According to r2SCAN, RbGdTi₂O₆ [Cmc2₁] has a calculated band gap of 2.95 eV.

At the Boltzmann equation in r²SCAN+U level, Zn₄MoO₅ [P4₂/mmc] (temperature: 300) (remark: without scattering by spins) shows a mean lattice thermal conductivity in r2SCAN+U at 300 K of 22.5 W/(m K), a lattice thermal conductivity in its worst direction at 300 K by the Boltzmann equation in r2SCAN+U of 19.77 W/(m K) and a ratio of the best direction's lattice thermal conductivity to the worst's at 300 K by the Boltzmann equation in r2SCAN+U of 1.21.

According to HSE06, ordered Ga₀.₅Al₀.₅SiAs [Pmn2₁] has a complexity factor of the electrons in HSE06 of 4, an electron mass in HSE06, in the lightest direction of 0.12 mₑ, an electron mass in HSE06, in the heaviest direction of 12.93 mₑ, a least vertical distance from the electrons' band to the next, near its edge, in HSE06 of 0.10 eV, an assured complexity factor of the electrons in HSE06 of 4 and an assured density-of-states mass of the electrons in HSE06 of 0.85 mₑ.

At the HSE06 level, NaBiSe₂ [R-3m] shows a calculated least direct gap of 1.83 eV.

According to HSE06, potassium uranate (K₂UO₄) [I4/mmm] has a calculated least direct gap of 4.14 eV, a density of 5.08 g/cm³ and an energy above competing phases of -61 meV/atom.

According to r2SCAN, cadmium silicon arsenide (CdSiAs₂) [Pna2₁] has a density of 5.02 g/cm³ and a cohesive energy of 3.07 eV/atom. When CdSiAs2 (chalcopyrite, I-42d) is measured, the density is 5.12 g/cm³ (X-ray density, X-ray diffraction).

At the r2SCAN level, K₄PdAu₅ [C2/m] shows a ratio of the second-greatest to the greatest of the three principal plasma energies of 0.48, a share of sunlight that a flat surface absorbs of 52 % and a redness a* less yellowness b* of -7.0.

According to PBEsol, TcRu₅B₁₂ [P-62m] has a net magnetic moment of 0.00 μB/atom.